Task: estimate the r2SCAN meta-GGA result for interstitial H (charge -1; with two electrons trapped on metals) in amorphous indium-zinc oxide (1:2 In:Zn) (remark: not checked against measurements; a learned potential made the glass; with the core hole its sign may differ; most sites may ionize in a larger cell; most sites include a lasting rearrangement of the glass; most sites are probably less stable than at charge +1).
Answer: initial-state O 1s ΔBE scatter (1σ) among 29 sites, each averaged over O within 4 Å of the defect excluding hydroxyl O, relative to the same atoms without the defect 0.09 eV